Simulation summary

Formula	Symmetry	System	Functional	Remark	Result
α-quartz SiO2	-	hafnium incorporated on the silicon sublattice neighboring boron incorporated on the silicon sublattice, charge 0, spin 1/2, about C1 symmetry, nucleus: B with 4 O at 1.40 to 1.49 Å, part of the defect, 1.48 Å from the atom with the most spin	DD-PBE0 on HSE06 geometries	-	isotropic ¹¹B hyperfine coupling constant -25.3 MHz; A_dip(¹¹B) (A∥ = A_iso + 2A_dip) -2.78 MHz; e²qQ/h for ¹¹B 1.15 MHz; spin density integrated over the atom's Voronoi cell -0.019 electrons
monoclinic HfO2	P21/c	Rh on Hf's site, charge 0, spin 1/2, about C1 symmetry, nucleus: Hf with 7 O at 2.04 to 2.22 Å, 3.17 Å from the atom with the most spin	PBEsol on HSE06 geometries	hardly checked against measurements for such a metal; the isotropic part lacks core polarization	isotropic hyperfine coupling constant of ¹⁷⁷Hf 12.7 MHz; ¹⁷⁷Hf anisotropic hyperfine parameter b (A∥ = a + 2b) 1.06 MHz
β-Si3N4(0001) with 6.0 OH and 6.0 NH per nm²	-	band of the Si-O stretch of OH bonded to Si (3 modes per cell) at the reacting site before the step O-H* + HfCl4 → O-HfCl3* + HCl, 1.5 nm² cell	r2SCAN+rVV10	-	average length of the bonds undergoing the stretching vibration 1.632 angstrom; Cartesian interatomic force constant along the bond 26.1 eV/Å²; weight of the assigned motion in the band 73 %
reaction Cu(C2H5)* + H* → Cu* + C2H6* on Al/Cu-terminated η2-CuAl(001) (axes b < c < a)	-	-	harmonic transition-state theory on r2SCAN+rVV10//rev-vdW-DF2	the same calculation in rev-vdW-DF2 missed its lab check on barriers; a lower minimum lies just before the saddle	log10(k_f/s⁻¹) at 200 °C, per site at unit coverages 1.9; log10(k_f/s⁻¹) at 300 °C, per site at unit coverages 3.9; log10(k_f/s⁻¹) at 400 °C, per site at unit coverages 5.4
hafnon (HfSiO4)	-	silicon-on-hafnium antisite defect neighboring aluminum incorporated on the silicon sublattice, charge -1	DFT (r2SCAN)	such values missed their lab check	initial-state O 1s core-level binding energy shift relative to the pristine crystal for an atom 3.6 Å from the defect center 0.33 eV; initial-state O 1s core-level binding energy shift relative to the pristine crystal for an atom 3.8 Å from the defect center -0.98 eV
AlN(0001), with three F for every four top Al atoms	-	surface Al atom (bonded to 3 N and F; 1.8 Å below the adsorbate-free surface's top heavy atom) beside intact adsorbed HF, coverage 1.00 per nm²	PBEsol ΔSCF on r2SCAN+rVV10 geometries	its lab check passed, but had no case like this; the slab has an unscreened polarization field; partly dissociated, with a bond stretched by over 18%; the slab's own field lowers the top's lines by roughly 0.55 eV against the substrate's; its calibration, in a metal, may not carry over; a bond of the surface opens	Al 2p3/2 core ionization energy (relative to the vacuum level of the surface with no adsorbate, calibrated using one experimental peak) 80.81 eV
Sc-doped, O-deficient tetragonal HfO2 (P42/nmc) with Sc on 6.25% of cation sites and compensating vacancies on 1.56% of O sites	-	clamped to the polar phase's (111) plane at -2% biaxial strain, in its own lowest orientation, one quasi-random Hf30Sc2O63 cell	HSE06 on r2SCAN+rVV10 geometries	the same calculation in r2SCAN+rVV10 missed its lab check; the tetragonal cell is distorted, and is tetragonal only on average	relative energy with respect to the ferroelectric Pca2_1 film 10.8 meV per formula unit
first transition state in the aqueous cleavage of the Si-C bond of Si(OH)3-CF3 (a cluster model of a low-k film, as made or after a plasma) by water	-	3 further explicit waters, in pure water, associative path; at this point: Si-O forms	ωB97M-V/SMD//B3LYP-D4	-	Si-C Wiberg bond order (bond to the leaving group) 0.66; IAO partial charge of the central Si 1.75 e; IAO-derived partial atomic charge on the C being displaced 0.57 e; Wiberg bond order (WBO) of the forming silicon–oxygen bond 0.18
diamond-cubic Ge	No. 227	substitutional oxygen dopant, neutral, O relaxed off the site	r2SCAN + T-matrix	not checked against measurements; rough, as an atom is too loosely held to be harmonic; sensitive to a small gap between the defect's levels	lowest resonance frequency of phonon scattering from scattering phase shifts, sharp and broad resonances alike 1.5 THz
h-BN	-	boron vacancy neighboring silicon incorporated on the boron sublattice, at the measured lattice, charge -3, spin 1/2, about C1 symmetry, nucleus: N with 2 B at 1.41 to 1.45 Å and 1 Si at 1.71 Å, 1.71 Å from the atom with the most spin	r2SCAN on HSE06 geometries	the sign means little, as η is near 1	¹⁴N NQCC -0.46 MHz
sixfold-coordinated site on GaF3(01-12)	-	reaction Ga* + 3 F* + Ga(NMe2)3(g) → Ga vacancy + GaF2(NMe2)(g) + GaF(NMe2)2(g) at a top Ga atom (originally bonded to 6 F), 2.01 nm² cell	ωB97M-V//r2SCAN+rVV10	r2SCAN+rVV10 missed its lab check on which materials etch	overall ΔE per removed atom 3.90 eV
a-InGaZnO4 surface at a coverage of 6.9 OH/nm²	-	band of the O-H stretch of OH bonded to Ga (one mode per cell) at the reacting site before the step O-H* + SiMe3(NMe2) → O-SiMe3* + HNMe2, 1.2 nm² cell	r2SCAN+rVV10	not checked against measurements; one small patch, and a learned potential made the glass	out-of-plane IR intensity per cell 8.3 km/mol
amorphous ternary oxide containing gallium and zinc in a mole ratio of 1 to 5	-	O atom (bonded to 1 Ga and 3 Zn; 2.72 Å from the defect) at an O vacancy holding one H (charge +1; as H on metal; the missing O was bonded to 1 Ga and 2 Zn; nearest metals Zn at 1.7 Å, Zn at 1.9 Å, Ga at 2.4 Å, Zn at 2.8 Å and Zn at 2.8 Å)	HSE06 on r2SCAN geometries	such values missed their lab check; a learned potential made the glass	C_Q (e²qQ/h) of ¹⁷O -2.75 MHz
MoO2I2/MoSi2(110) (tetragonal phase, Mo/Si-terminated)	-	-	detailed balance with unit sticking on optB88-vdW//rev-vdW-DF2	the same calculation in rev-vdW-DF2 missed its lab check on binding energies	log10(k_des/s⁻¹) at 200 °C -28.2; log10(k_des/s⁻¹) at 300 °C -20.1; log10(k_des/s⁻¹) at 400 °C -14.5
a-In–Ga–Zn–O with cation ratio In:Ga:Zn = 1:2:1	-	O atom (bonded to 2 In, 1 Ga and 1 Zn; 3.98 Å from the defect) at interstitial H (charge +1; as a hydroxyl; nearest metals Zn at 2.3 Å, In at 2.4 Å, Ga at 2.6 Å, In at 2.6 Å and Ga at 2.8 Å)	HSE06 on r2SCAN geometries	such values missed their lab check; a learned potential made the glass; the sign means little, as η is near 1	C_Q (e²qQ/h) of ¹⁷O -2.77 MHz
anatase-type TiO2 with Ti-site co-doping by 1 Y and 1 V per 16 formula units	-	lowest arrangement found, stress-free, space group P1, the ideal anatase cell's axes a ≤ b	DFT (LDA)	not checked against measurements	unit-cell dimension a 3.748 angstrom; cell parameter along the b axis 3.755 angstrom; c 9.658 angstrom; V_cell/Z 33.98 Å³; largest absolute difference between a cell angle and 90° 0.8 degrees
4H-SiC	P63mc	Er on Si's site, 4H polytype, quasi-cubic (k) Si site, charge +1, 2 unpaired electrons	DFT (r2SCAN)	rough, as its electronic state depends on the k-points; sensitive to a small gap between the defect's levels	Er–C stretching force constant for the nearest C atom 10.3 eV/Å²; Er–C stretching force constant for the 2nd to 3rd nearest C atoms 8.8 eV/Å²; bond-stretching force constant k between Er and its 4th closest C atom 9.4 eV/Å²
bare Si(100), with buckled dimers (p(2×2))	-	band of the rock of CH3 bonded to Si (mixed with the antisymmetric Si-C stretch of CH3 bonded to Si; the 2nd highest in wavenumber of 3 such; one mode per cell) at the reacting site after the step SiMe3Cl → SiMe3* + Cl*, 1.2 nm² cell	r2SCAN+rVV10	the product may have lower forms	harmonic wavenumber 738 cm-1
monoclinic Ga2O3	-	strontium incorporated on the gallium sublattice, charge +1, spin 1, on the Ga site with 6 O at a mean 2.00 Å, about Cs symmetry, nucleus: Sr with 7 O at 2.25 to 2.87 Å, part of the defect, 2.39 Å from the atom with the most spin	hybrid DFT (HSE06)	a lower, rearranged state exists	C_Q(⁸⁷Sr) -82.9 MHz; nuclear quadrupole coupling asymmetry η 0.02; spin density integrated over the atom's Voronoi cell 0.020 electrons; s-orbital spin population in the atom's PAW sphere 0.003 electrons; p-projected spin magnetization within the atom's PAW sphere 0.014 electrons; d-orbital spin population in the atom's PAW sphere 0.009 electrons
zinc-blende CdS	F-43m	interstitial Ar, with the pure elements as reservoirs	hybrid DFT (HSE06)	a lower state may be missing; not checked against measurements	formation energy ΔE_f with the Fermi level at the center of the bandgap 3.11 eV; q minimizing the formation energy E_f(q) at E_F = E_g/2 above the VBM 0.00 e; E_form at the VBM (q = 0) 3.11 eV
single Cl adatom on uncoated ZrN(100)	-	-	transition-state theory on RPBE with r2SCAN+rVV10's prefactor	the same calculation in r2SCAN+rVV10 missed its lab check on barriers; the program warned about an electronic state	site-to-site jump frequency per path along the easiest direction at 25 °C 5.8e+07 s⁻¹; site-to-site jump frequency per path along the easiest direction at 100 °C 4.4e+08 s⁻¹; site-to-site jump frequency per path along the easiest direction at 250 °C 4.5e+09 s⁻¹; site-to-site jump frequency per path along the easiest direction at 400 °C 1.6e+10 s⁻¹
wurtzite AlN (10-10) slab model (space group P63mc, 6 cation layers, no substrate)	-	3×2 cell, bare, doped with 1 Lu for Al per 92 Å² cell, dopants in the outermost cation layer	r2SCAN+rVV10	not checked against measurements; the k-mesh can miss a band edge; 4f levels left out	ionisation energy at the face closer to the dopants 5.01 eV; IP (far surface) 5.73 eV; depth of the conduction band minimum below the vacuum level of the face near the dopants 2.21 eV; electron affinity of the far surface 2.93 eV; calculated bandgap (counting any surface states) 2.8 eV
wurtzite GaN	No. 186	phosphorus incorporated on the nitrogen sublattice neighboring manganese incorporated on the gallium sublattice, charge +2, C3v symmetry, local vibrational mode: the highest of 2, mainly a stretch of Mn-P, in a phonon gap	DFT (r2SCAN)	-	kinetic energy distribution (KED) fraction for the P atom in the defect 0.66; kinetic energy distribution (KED) fraction for one manganese atom 2.14 Å from the defect's phosphorus 0.26; vibration angle of the defect's P atom with respect to the c-axis 1 degrees
C-type Sc2O3	-	erbium incorporated on the scandium sublattice, on the 24d site with 6 O neighbours at a mean 2.12 Å	hybrid DFT (HSE06)	a further charge may be stable	only stable charge state q 0.00 e
tetragonal VAl3	No. 139	D022 structure, in tension along [110], other stresses relaxed	RPBE	-	tensile Cauchy stress σ at a strain of 15% 20.9 GPa; tensile Cauchy stress σ at a strain of 17.5% 21.5 GPa; tensile Cauchy stress σ at a strain of 20% 21.3 GPa; tensile Cauchy stress σ at a strain of 22.5% 19.9 GPa
interstitial O near the interface of a-SiO2 on a-InGaZnO4 (interface model 2)	-	4.0 Å into the amorphous InGaZnO4 from interface 2, bonded to 2 In + 1 Zn at charge +2, bonded to 2 In + 1 Zn at charge -2	hybrid DFT (HSE06)	one site in one model; the glass itself may hold the carrier; the defect moves or rebonds away from this site; not converged with the cell's size; this method missed its lab check; includes rebonding	mass-weighted displacement ΔQ between charge states 0 and -2 17.4 amu^½ Å
orthorhombic Pd2In	No. 62	(111) top surface, current in that plane and perpendicular to [1-10], single crystal with fully diffuse surfaces	r2SCAN + a Boltzmann size-effect model	not checked against measurements; its bulk resistivity comes from a calculation that missed its lab check	film resistivity ρ at t = 5 nm, T = 295 K 19.3 μΩ cm; film resistivity ρ at t = 10 nm, T = 295 K 14.0 μΩ cm; film resistivity ρ at t = 20 nm, T = 295 K 11.1 μΩ cm
AlH3(N(CH3)3) adsorbed on Mo(110) precovered with 3.6 N(CH3)2 per nm²	-	1.12 nm² cell	r2SCAN+rVV10//rev-vdW-DF2	the same calculation in rev-vdW-DF2 missed its lab check on clean surfaces; the layer rearranges into a higher form than its reference, and a lower one may exist; it may split as it lands	adsorption energy, with more negative values meaning stronger binding -2.67 eV
clean Ru(0001)	-	band of the symmetric C-H stretch of CH2 bonded to C and three Ru (one mode per cell) at the reacting site before the step Et* → CH2=CH2* + H* (earlier: Et is adsorbed alone), 1.0 nm² cell	DFT (PBEsol)	such values missed their lab check in r2SCAN+rVV10	harmonic wavenumber 2186 cm-1
a-Al2O3 with OH coverage of 7.2 nm⁻²	-	N atom (bonded to 2 C and Ta; one of 4 alike) of intact adsorbed Ta(NMe2)5, coverage 0.45 per nm²	HSE06 ΔSCF on r2SCAN+rVV10 geometries	not checked against measurements; one small patch, and a learned potential made the glass; the surface is metastable, as it has a lower form; partly dissociated, with a bond stretched by over 18%; at best metastable, as a reacted form is lower; a bond of the surface opens	N 1s BE shift, ref. N bonded to 2 C and Ta in gaseous Ta(NMe2)5, averaged over 5 such atoms -0.51 eV
gaseous AuF3	-	name: gold trifluoride	binary-encounter-Bethe (BEB) theory on G0W0 levels//ωB97X-D3(BJ)	not checked against measurements	total electron-impact ionization cross section at 200 eV 8.12 Å²; total electron-impact ionization cross section at 500 eV 5.34 Å²; total electron-impact ionization cross section at 1000 eV 3.39 Å²
short-circuited Mo(110)/HfO2(001)/Mo(110) capacitor with a polar Pca2_1 film	-	8 cation planes thick, bcc Mo strained to fit the film, abrupt single-domain model, polarization counted from cubic fluorite, with 1/2 O removed for each outermost cation at its top interface, polarized toward the top interface	LDA on r2SCAN+rVV10 geometries	not checked against measurements; includes any change in the interface's reconstruction	energy of the oxygen-poor interface relative to the stoichiometric one (uncorrected, chemical potential set by O2 at 0 K) 5.06 eV per O removed